Computed values

(101̄0)-oriented FeAl₆Si₂ surface (P6̄2m, #189), slab thickness = 17.3 Å
functional: DFT-HSE06
N(E) within ~0.2 eV of EF: 0.193 states/eV per atom

Ca3AsP2 (P-62m), Ga substituting for As, 1 in 6
functional: PBEsol+SOC
remark: doubtful: the moment doesn't fit the electron count, so bands are partly filled on this k-mesh
net μ_spin per cell: 1.75 μ_B
maximum local spin moment: 0.291 μ_B
largest single-atom μ_orb (magnitude): 0.006 μ_B

Ga₂Se₂Te (I4₁md, #109), Cr substituting for Ga (Cr_Ga), 1 out of 16
functional: DFT-PBEsol
computed highest occupied to lowest unoccupied eigenvalue gap: 0.293 eV

Ir₂SbAsTe₂ (P2₁, #4)
functional: DFT-HSE06
volume per atom: 21 A^3/atom

(1 0 1)-oriented GdAg₂ surface (I4/mmm, #139), slab thickness = 13.7 Å
functional: DFT-HSE06
N(E) within ~0.2 eV of EF: 0.457 states/eV per atom
spin polarization around the Fermi energy: 3.88 %
maximum local spin moment: 7.280 μ_B

Pu₄S₃OF₄ (I4̄2m, #121)
functional: SevenNet-l3i5 (machine-learned potential)
ω_max(Γ) of the simulation cell: 361.0 cm^-1

Nb₆Mo (C2/m, #12)
functional: DFT-HSE06
remark: doubtful: it includes the strain energy of another functional's geometry
enthalpy of formation: 0.0 eV atom⁻¹

TaTe₃ (P2₁/m, #11), 2D form, 2-layer stack
functional: r2SCAN+D3(BJ)-ATM+SOC
vacuum work function: 4.5 eV

Pd₃AuSn, (001)-oriented film, about 9 Å thick, orientation given in the ordered crystal's axes, with indium in place of the outermost tin
functional: DFT-HSE06
computed VBM–CBM gap: 0.0 eV

NiPdTl₁₂ (I4/mmm, #139)
functional: DFT-PBEsol
enthalpy of formation: 0.0 eV atom⁻¹

(1 1 1)-oriented Rb₂OsF₆ surface (Fm3̄m, #225), slab thickness = 14.9 Å
functional: DFT-r2SCAN
net spin moment: 0.2 Bohr magnetons per atom

AlGaSb2O8 (P2)
functional: SevenNet-l3i5 (machine-learned potential)
ΔE_mix vs. Pnc2 GaSbO₄ and Pnc2 AlSbO₄: -0.692 meV per atom